Calculated properties

triclinic CrCu₄ (space group P1̄) | PBEsol+DMFT (remark: not the ground state) | long-time d-shell moment in the paramagnet (maximum over sites) 3.848 μB | maximum short-time (τ = 0) d-shell moment 4.009 μB
Pb3ZrTi2O9 (space group Cm) | DFT-r2SCAN | average volume per atom 13.4 Å3/atom
tetragonal MnFe₄Co₂Pd (space group I4/mmm) | PBEsol+DMFT | long-time d-shell moment in the paramagnet (maximum over sites) 3.188 μB | maximum short-time (τ = 0) d-shell moment 3.453 μB
NbCr3Al2C2 (space group P3m1) | DFT-PBEsol | compression modulus 193 GPa
C6H8B2Te4 (space group P-1), at 1 GPa | r²SCAN+D3(BJ) | hole eff. mass (directional harmonic avg.) 1.137 m_0
rhombohedral Hf₂PtSe₆ (space group R3̄) | rev-vdW-DF2 | electron effective mass m* 0.55 m_0
alpha-tantalum hemicarbide (space group P3̄m1), -3% biaxial strain in the (10-10) plane | DFT-PBEsol (remark: doubtful) | ⟨vF⟩ 3.995 10⁵ m/s
tetragonal Pt₄Fe₄Ga (space group I4/mmm) | DFT-r2SCAN | net magnetic moment μ 1.44 μB per atom